Computed values

compound	symmetry	case	functional	remark	energy relative to the P4mm order with 40% unlike pairs [meV/atom]
yttrium scandium indium nitride YSc2In3N6	P4mm, #99	P4mm-ordered, unlike-pair fraction 0%	DFT-HSE06	doubtful: it includes the strain energy of another functional's geometry	-9.388